First-principles data

crystal	symmetry	method	net spin moment [μB/atom]
V4Rh5Cu	P4/mmm	r2SCAN	0.00